Simulation summary

When the reaction Me-amd* → CH3NC(CH2)NCH3* + H* on Ru(10-11) (Me-amd: N,N'-dimethylacetamidinate) is calculated with rev-vdW-DF2 (remark: not checked against measurements), the ΔE of reaction with adsorbates at infinite separation is -0.18 eV.